DFT results

compound	space group	theory	reflectance (450 nm) [%]	reflectance (550 nm) [%]	reflectance (633 nm) [%]	reflectance (650 nm) [%]
Cu7S4	Pnma	r2SCAN	35	30	27	26
tetragonal B2 Mg2 Pd1 Rh5	P4/mbm, tetragonal	r2SCAN	53	61	63	63
cubic As3 Ge1 Sc4	Pm-3m, cubic	r2SCAN	40	37	37	37
monoclinic Ba1 Cu3 Zn9	C2/m, monoclinic	r2SCAN	67	70	70	71
tetragonal Ir1 Mg2	I4/mmm, tetragonal	r2SCAN	44	48	58	61
CoRh2Ga3	P4/mmm	r2SCAN	48	47	47	47
hexagonal Pd3 Sr1 Zn2	P6/mmm, hexagonal	r2SCAN	60	59	56	57
cubic Cu1 In1 Rh2	Fm-3m, cubic	r2SCAN	55	57	55	55
orthorhombic Ag1 Bi1 Se3	Cmcm, orthorhombic	r2SCAN+rVV10	46	42	42	42
monoclinic As1 Ga1 Mg2	Cm, monoclinic	r2SCAN	42	41	45	45
monoclinic Hf5 N5 Zr1	C2/m, monoclinic	r2SCAN	55	63	64	64
orthorhombic Al1 Co1 Zr1	Pnma, orthorhombic	r2SCAN	54	57	59	59
CaRu2C2	Fddd	r2SCAN	47	50	49	49
orthorhombic Cu5 Pd6 Sn1	Cmmm, orthorhombic	r2SCAN	52	60	64	65
Mg4NiPt3	I4/mmm	r2SCAN	62	66	68	68
orthorhombic Ga6 La1 Ni6	Immm, orthorhombic	r2SCAN	47	50	57	59